Ge8SSe4Te3 (space group #6), uniaxially strained by +4.5% along [010] | rev-vdW-DF2 | lattice constant a 8.305 Å | lattice constant b 4.209 Å | lattice constant c 11.60 Å | density 5.372 g/cm³ | mean distance to the nearest neighbour 2.610 Å | shortest distance from Ge to its first shell of neighbours 2.402 Å
Sr2TiMnO6 (space group P4/mmm) | DFT (PBE) (remark: not the ground state; doubtful) | density of states within about 0.2 eV of the Fermi level 0.057 states/eV per atom | spin polarisation near the Fermi level 98.03 %
IrCu2Al6 (space group #10) | DFT (PBEsol) | density of states within about 0.2 eV of the Fermi level 0.332 states/eV per atom
PtSnS (space group #198), [110]–[001] shear strain: +2.25% | DFT (PBEsol) (remark: doubtful) | hole mass (harmonic mean over directions) 0.347 m_e